{"formula": "adsorbed layer of SiCl on Si-terminated NiSi2(111)", "case": "surface cell area 1.15 nm²", "xc": "RPBE//rev-vdW-DF2", "remark": "not checked against measurements; the surface itself rearranges", "mean formation energy per adsorbate (6.9 per nm², against SiH4(g), HCl(g) and H2(g)) [eV]": -0.59, "mean formation energy per adsorbate (7.8 per nm², against SiH4(g), HCl(g) and H2(g)) [eV]": -0.53}
{"formula": "a-In–Ga–Zn–O with cation ratio In:Ga:Zn = 1:3:2", "case": "O atom (of a hydroxyl; neighbours Zn at 2.08 Å (which has 5 O), In at 2.27 Å (6 O), In at 2.32 Å (6 O); H at 0.971 Å; 0.97 Å from the defect) at interstitial H (charge +1; as a hydroxyl; nearest metals Zn at 2.4 Å, In at 2.5 Å, In at 2.8 Å, Ga at 2.9 Å and Zn at 2.9 Å), broadening = 1 eV, energy calibrated to expt. ZnO peak", "xc": "LAK with a full core hole on r2SCAN geometries", "remark": "not checked against measurements; a learned potential made the glass", "peak cross-section of the O K-edge absorption (1st of 2 peaks) [Mb]": 1.34, "peak cross-section of the O K-edge absorption (2nd of 2 peaks) [Mb]": 0.94}
{"formula": "the gas-phase ion-pair formation e⁻ + WO2Cl → WO2⁺ + Cl⁻ + e⁻", "xc": "ωB97M-V//ωB97X-D3(BJ)", "remark": "not checked against measurements", "thermochemical threshold energy at 0 K [eV]": 10.09}
{"formula": "zinc-blende GaAs", "sg": "F-43m", "case": "interstitial Cu, charge +1, no free-carrier scattering", "xc": "r2SCAN + T-matrix and Boltzmann transport", "remark": "this method missed its lab check on dopants that give free carriers; the defect's scattering is probably a little low; rough, as an atom is too loosely held to be harmonic", "lattice thermal conductivity at 300 K (1e17 defects/cm³) [W/(m K)]": 42.5, "lattice thermal conductivity at 300 K (1e18 defects/cm³) [W/(m K)]": 42.1, "lattice thermal conductivity at 300 K (1e19 defects/cm³) [W/(m K)]": 39.2, "lattice thermal conductivity at 300 K (1e20 defects/cm³) [W/(m K)]": 27.1, "lattice thermal conductivity at 300 K (1e21 defects/cm³) [W/(m K)]": 11.6}
{"formula": "CH3OH(a) → CH3(a) + OH(a) on fluorine-precovered molybdenum (110) at 10.7 F nm⁻²", "case": "surface cell area 1.12 nm²", "xc": "harmonic transition-state theory on RPBE//rev-vdW-DF2", "remark": "the layer has a lower arrangement that the search missed; counts from the reactant's rearranged layer; the top may be too high, as its layer is in a higher form than the reactant's", "log10 of the backward rate constant in s⁻¹ (300 °C, per site at unit coverages)": -8.0}
{"formula": "undoped tetragonal HfO2 (P42/nmc) with charge-uncompensated vacancies on 6.25% of O sites", "case": "unstrained Hf32O60 supercell", "xc": "PBEsol", "remark": "not checked against measurements; the tetragonal cell is distorted, and is tetragonal only on average", "shortest edge of the pseudocubic cell [Å]": 5.046, "middle edge of the pseudocubic cell [Å]": 5.047, "longest edge of the pseudocubic cell [Å]": 5.142}
{"formula": "amorphous InGaZnO4", "case": "O atom (bonded to 1 In and 2 Ga; 3.31 Å from the defect) at an O vacancy (charge 0; the missing O was bonded to 2 Ga and 1 Zn; nearest metals Ga at 2.3 Å, Zn at 2.7 Å, Ga at 3.1 Å, Ga at 3.2 Å and Zn at 3.5 Å)", "xc": "r2SCAN", "remark": "such values missed their lab check; a learned potential made the glass; includes a lasting rearrangement of the glass", "quadrupole coupling C_Q of ¹⁷O [MHz]": 5.13, "field-gradient asymmetry η": 0.17}
{"formula": "O-vacancy defect near the interface of an amorphous HfO2 film on amorphous In2O3", "case": "at a depth of 4.2 Å in amorphous HfO2 from interface 2, 3-fold coordinated by Hf", "xc": "TASK", "remark": "one site in one model; shallow levels aren't counted; a lower structure may be missing", "stable charge across the gap of amorphous In2O3 [e]": 2}
{"formula": "decomposition of surface-bound O2 to 2 surface-bound oxygen atoms on Rh(111) already carrying 6.0 O per nm²", "case": "surface cell area 1.01 nm²", "xc": "harmonic transition-state theory on RPBE//rev-vdW-DF2", "log10 of the forward rate constant in s⁻¹ (200 °C)": 8.6, "log10 of the forward rate constant in s⁻¹ (300 °C)": 9.4, "log10 of the forward rate constant in s⁻¹ (400 °C)": 9.9, "log10 of the backward rate constant in s⁻¹ (300 °C, per site at unit coverages)": -5.8}
{"formula": "first intermediate in the aqueous cleavage of the Si-N bond of Si(NH2)3-NHSiH3 (a cluster model of silicon nitride) by water (helped by F⁻)", "case": "3 further explicit waters, etchant at 1 mol/L, associative path; at this point: adduct", "xc": "B3LYP-D4/C-PCM", "Si-N distance (bond to the leaving group) [Å]": 1.745, "Si-O distance (new bond) [Å]": 1.729, "angle between the new bond and the bond to the leaving group [degrees]": 92}
{"formula": "CFO(a) → CO(a) + F(a) on the Ir(111) facet", "xc": "r2SCAN+rVV10//rev-vdW-DF2", "remark": "not checked against measurements", "reaction energy (each species adsorbed separately) [eV]": -0.68}
{"formula": "gaseous HfCl2(OEt)", "case": "name: dichloro(ethoxo)hafnium", "xc": "B2GP-PLYP-D3(BJ)//ωB97X-D3(BJ)", "remark": "not checked against measurements", "vertical ionization energy [eV]": 7.27, "adiabatic ionization energy [eV]": 7.00, "vertical electron affinity [eV]": 0.91, "adiabatic electron affinity [eV]": 0.94, "anion vertical detachment energy [eV]": 1.03}
{"formula": "second intermediate in the aqueous cleavage of the Si-Ge bond of Si(GeH3)2(OH)-GeH3 (a cluster model of SiGe) by F⁻", "case": "3 further explicit waters, etchant at 1 mol/L, associative path; at this point: with the bond broken and a new group on the center", "xc": "B3LYP-D4/C-PCM", "Si-Ge distance (bond to the leaving group) [Å]": 3.417, "Si-F distance (new bond) [Å]": 1.663, "angle between the new bond and the bond to the leaving group [degrees]": 179}
{"formula": "CaNi2Ge2", "sg": "I4/mmm", "case": "r2SCAN structure", "xc": "PBEsol + Boltzmann transport with a constant relaxation time", "remark": "the same calculation in r2SCAN missed its lab check on Hall coefficients for a constant mean free path", "ordinary weak-field Hall coefficient at 295 K (negative if electron-like) (field along a) [×10⁻¹⁰ m³/C]": 1.34, "ordinary weak-field Hall coefficient at 295 K (negative if electron-like) (field along c) [×10⁻¹⁰ m³/C]": 0.592, "ordinary weak-field Hall coefficient at 295 K (negative if electron-like) (averaged over directions) [×10⁻¹⁰ m³/C]": 1.09}
{"formula": "gas-phase negative ion formation via e⁻ + AlBrI2 → AlBrI + I⁻", "xc": "r2SCAN-D4//ωB97X-D3(BJ)", "remark": "not checked against measurements", "thermochemical threshold energy at 0 K [eV]": 0.27}
{"formula": "H atom transfer from adsorbed NH3 to the Al-terminated Al3Ti(110) surface, leaving NH2*", "xc": "harmonic transition-state theory on r2SCAN+rVV10//rev-vdW-DF2", "remark": "the same calculation in rev-vdW-DF2 missed its lab check on barriers", "log10 of the forward rate constant in s⁻¹ (200 °C)": 0.7, "log10 of the forward rate constant in s⁻¹ (300 °C)": 2.7, "log10 of the forward rate constant in s⁻¹ (400 °C)": 4.1, "log10 of the backward rate constant in s⁻¹ (300 °C, per site at unit coverages)": -0.5, "log10 of the reaction probability per collision from the gas (300 °C)": -4.8}
{"formula": "Si vacancy near the interface of SiO2 on Si(001) under 1.5% biaxial tension", "case": "2.1 Å past interface 1 into silicon, position bonded to 4 Si, electron chemical potential at the Si VBM, atomic chemical potential from Si", "xc": "HISS", "remark": "one site in one model; the defect moves or rebonds away from this site; includes a wider rearrangement of the stack; not checked against measurements", "formation energy (charge +2) [eV]": 1.70, "formation energy (charge +1) [eV]": 2.00, "formation energy (charge 0) [eV]": 2.35}
{"formula": "amorphous HfO2 with 6.7 OH/nm²", "case": "reaction Hf(NMe2)4 → HfC8H24N4(H)* (in which the surface's O-H bond parts, with what it took from the surface in brackets; Hf(NMe2)4 = tetrakis(dimethylamido)hafnium) at a full inhibitor layer of 3-hexyne (bound by hexyne + H* → C6H11*; 2.5 per nm²), less one molecule per cell,, 1.19 nm² supercell", "xc": "HSE06-D3(BJ)//r2SCAN+rVV10", "remark": "not checked against measurements; one patch of a glass that a learned potential made", "reaction energy (from the separated reactants to the adsorbed products) [eV]": -1.71}
{"formula": "gas-phase ion-pair formation e⁻ + SiMe2(NH2)2 → SiMe2(NH2)⁺ + NH2⁻ + e⁻", "xc": "r2SCAN-D4//ωB97X-D3(BJ)", "remark": "not checked against measurements", "thermochemical threshold energy at 0 K [eV]": 9.62}
{"formula": "bilayer of α-In2Se3-type Ga2S3 (fourfold side down) in AbBcA AcCbA stacking", "case": "sites labeled bottom to top, uppercase for anions and lowercase for cations", "xc": "r2SCAN+rVV10", "remark": "not checked against measurements", "energy relative to AbBcA BaAcB stacking [meV per unit cell]": 70.34, "interlayer spacing between the facing atomic planes [Å]": 3.809, "electrostatic potential step (vacuum above minus below) [mV]": -3166.8}
{"formula": "fluorosilicate glass (SiOF) with 7 atomic percent fluorine (model composition Si36F8O68)", "case": "reaction Si-F + H2 → Si-H + HF of one molecule with one Si-F bond, one 1.58 Å bond taken as typical, bond lengths at the attacked Si: 1.58 Å to F and 1.60, 1.61, 1.61 Å to O, outgoing F attached to 1 Si", "xc": "transition-state theory on r2SCAN+rVV10", "remark": "not checked against measurements; the glass is a bond-switching model; no tunnelling or back reaction", "log10 of the prefactor in s⁻¹ (including the zero-point term, 25 °C)": 10.0, "log10 of the rate constant in s⁻¹ (once the molecule is beside the bond, 400 °C)": -9.9, "log10 of the rate per bond in s⁻¹ (in equilibrium with the gas at 1 bar, 400 °C)": -12.9, "log10 of the prefactor in s⁻¹ (including the zero-point term, 400 °C)": 10.2, "log10 of the rate constant in s⁻¹ (once the molecule is beside the bond, 900 °C)": -1.4, "log10 of the rate per bond in s⁻¹ (in equilibrium with the gas at 1 bar, 900 °C)": -4.5}
{"formula": "TaSi2 (tantalum disilicide)", "sg": "P6_222", "case": "Au_{i}", "xc": "optB86b-vdW on r2SCAN geometries", "remark": "not checked against measurements", "solution energy (against bulk Au) [eV]": 4.52}
{"formula": "Nb (niobium)", "sg": "Im-3m", "case": "suspended (110)-oriented film, 2.35 nm in thickness,, thickness 10 ML, temperature 300 K, current direction [1-1-1]", "xc": "RPBE on rescaled r2SCAN geometries", "remark": "not checked against measurements", "ballistic conductance per width [G₀/nm]": 44.4, "ballistic conductance per cross-sectional area [×10¹⁵ S/m²]": 1.46, "ratio to the bulk's ballistic conductance per area": 0.793, "ratio to the bulk's conductivity (at the same constant relaxation time)": 0.650}
{"formula": "(111) face of TiN with a full O adlayer, one-third H-capped, occupying the positions of the missing next N layer", "case": "reacted HBr (split into Br (with no bond to the surface) and H (on O)), θ = 1.08 nm⁻²", "xc": "r2SCAN on r2SCAN+rVV10 geometries", "remark": "an idealized termination; other products may be lower", "work function with the adsorbate [eV]": 5.20}